Simulation summary

Task: estimate the r²SCAN+U+rVV10 result for triclinic Cs₆Co₃Br₁₄ (P1, No. 1).
Answer: average volume per atom 38 Å³/atom